- Cu3NbTe3Se (R3m, rhombohedral): r2SCAN+rVV10 mean atomic volume 24.9 Å³ per atom
- FrOsCl6 (C2/c, monoclinic): DFT-HSE06 calculated band gap E_g 2.25 eV
- Fr3VOF5 (I4mm, tetragonal): r2SCAN+U average Bader charge of Fr 0.93 e, average Bader charge of V 2.28 e, average Bader charge of O -1.02 e, average Bader charge of F -0.81 e
- Ca2RhO4 (I41/acd, tetragonal): DFT-r2SCAN mean atomic volume 12.4 Å³ per atom
- Cs3RbTl2I6 (C2/m, monoclinic): r2SCAN+rVV10 first-neighbor distance r(Tl–I) 3.54 Å, first-neighbor distance r(Rb–I) 3.62 Å, first-neighbor distance r(Cs–I) 3.76 Å
- Zr3Al4C6 (R-3m, rhombohedral): DFT-r2SCAN density of states at the Fermi energy 0.15 per eV per atom
- HfZr2Ir2In3 (Amm2, orthorhombic): DFT-r2SCAN enthalpy of formation -0.72 eV per atom
- Ca4AcO(BO3)3 (Cm, monoclinic): r2SCAN shifted to the HSE06 gap n(589 nm) at 14° from c 1.71, RI at 589 nm (along b) 1.73, principal refractive index at 589 nm (25° from a) 1.75
- Ba7Ag4Au (Cm, monoclinic): DFT-r2SCAN first-neighbor distance r(Ba–Au) 3.28 Å, first-neighbor distance r(Ba–Ag) 3.33 Å
- NpSe2BrCl (P-1, triclinic): r2SCAN+rVV10 Br 4p-band center vs. VBM (occupied states) -2.46 eV, per-atom electron population of the occupied Cl(3p) states 5.3, Cl 3p-band center vs. VBM (occupied states) -3.22 eV
- FeCo2AuN (P4/mmm, tetragonal): DFT-r2SCAN Fermi-level DOS including spin-orbit effects 0.54 per eV per atom
- HfZr2NiAu2Al3 (Amm2): DFT-r2SCAN (remark: metallic, and in good metals electrons carry most of the heat) Pugh's ratio B/G 2.08, speed of longitudinal sound waves 5.10 km s⁻¹, shear sound velocity 2.76 km s⁻¹, mean sound speed 3.08 km s⁻¹, θ_Debye 353 K, κ_ph,min 0.88 W/mK